{"formula": "Sr₄Zr₄O₁₁", "sg": "P1", "case": "Y_Zr center (site 4 of 4), 1 out of 8", "xc": "r2SCAN meta-GGA", "net spin magnetisation per cell [μB]": 1, "max. atomic spin moment ms [μB]": 0.049}
{"formula": "MgRhSi2", "sg": "Cmcm", "xc": "GGA-PBEsol", "lowest zone-center optical phonon frequency (negative if imaginary) [cm^-1]": 126.6}
{"formula": "BaPd₃Ge", "sg": "Imma", "case": "Ag_Pd center (site 2 of 2), 1 out of 18", "xc": "r2SCAN meta-GGA", "substitutional energy [eV]": 0.79}
{"formula": "CaMgYZn", "case": "slab model of the (110) surface, approximately 10 Å thick, with Ba on the outermost Ca sites", "xc": "GGA-PBEsol", "mean NN distance [angstrom]": 3.046, "thickness t measured between outermost atomic centres [angstrom]": 9.035, "distance from a substituted site to the nearest host atom in the film [angstrom]": 3.391}